triclinic K₂NaSrCaY₃Mn₄O₁₆ (space group No. 1)
functional: r2SCAN
volume: 12.2 Å³ per atom

rhombohedral CuGeAsTe(101̄4) surface (space group No. 160)
functional: r2SCAN+rVV10
surface energy: 0.60 J/m²

monoclinic Ni(NO₃)₂·2H₂O (space group No. 14)
functional: r2SCAN+U+rVV10
remark: the magnetic order is undecided
largest atomic moment: 1.72 μB
magnetisation: 0.17 T
lead of parallel spins over the best other order: 0.0 meV per magnetic atom

NiCuGe (space group P63/mmc)
functional: r2SCAN
formation energy: -0.10 eV per atom

rhombohedral Pb₂AlPaO₆ (space group No. 146)
functional: HSE06
calculated band gap: 3.36 eV

cubic Cu₃S₂(111) surface (space group No. 206)
functional: RPBE
adsorption energy of H by RPBE: -0.08 eV

LiTl4F5 (space group I4/m)
functional: r2SCAN
hole self-trapping energy: 0.58 eV
depth of the self-trapped hole's level: 2.02 eV
hole hopping barrier: 0.36 eV

tetragonal SnSi₂S₅ (space group No. 92)
functional: r2SCAN+rVV10
formation energy: -0.68 eV per atom

tetragonal HoBeSi (space group No. 129)
functional: r2SCAN
volume: 16.8 Å³ per atom

triclinic Sr₃Ru₃O₁₃ (space group No. 2)
functional: r2SCAN
remark: the magnetic order is undecided
largest atomic moment: 0.79 μB
magnetisation: 0.06 T
size of the spin polarisation at Fermi level: 0.00 %
lead of parallel spins over the best other order: -4 meV per magnetic atom

trigonal CuMg₃AlTe₅ (space group No. 156)
functional: r2SCAN+rVV10
density: 5.01 g/cm³
energy above competing phases: 79 meV/atom
cohesive energy: 3.28 eV/atom

tetragonal Cu₃AsS₄ (space group No. 121)
functional: HSE06+D3
formation energy: -0.28 eV per atom
lab value: Cu3AsS4 (phase not stated): formation enthalpy -172.2 kJ/mol (298 K, EMF)

monoclinic Ba₅SrMg₂Si₄O₁₆ (space group No. 12)
functional: r2SCAN
formation energy: -3.21 eV per atom

tetragonal Sr₄PtBO₃N (space group No. 129)
functional: LDA
volume: 15.6 Å³ per atom

trigonal MnCo₂Rh₆ (space group No. 162)
functional: r2SCAN
volume: 13.2 Å³ per atom

trigonal TlSn₂F₅ (space group No. 143)
functional: r2SCAN
formation energy: -2.30 eV per atom

Sr16Co7PdMo8O48 (space group P-1)
functional: HSE06
remark: the magnetic order is undecided
largest atomic moment: 2.63 μB
magnetisation: 0.04 T

triclinic CsSe₄S₅ (space group No. 2)
functional: r2SCAN+rVV10
density: 3.29 g/cm³
energy above competing phases: 72 meV/atom
cohesive energy: 2.90 eV/atom

monoclinic Zr₃GeO₇ (space group No. 15)
functional: HSE06
calculated band gap: 3.39 eV

tetragonal Ti₂Mo₃S (space group No. 129)
functional: rev-vdW-DF2
net magnetic moment: 0.00 μB per atom

ScGa3O6 (space group R3)
functional: PBE0
formation energy: -2.36 eV per atom

Na3Mo4O12 (space group R-3)
functional: r2SCAN+U
calculated band gap: 2.16 eV

orthorhombic Ta₂VB₄(001) surface (space group No. 71)
functional: r2SCAN
surface energy: 3.76 J/m²

K8Zn8Mo12O47(O2) (space group P1)
functional: r2SCAN
hole self-trapping energy: 1.48 eV
depth of the self-trapped hole's level: 3.19 eV